The (100) surface of SrCuIn3 in I4mm (6.7 Å film) was studied in r2SCAN meta-GGA, where its electron work function equals 3.74 eV.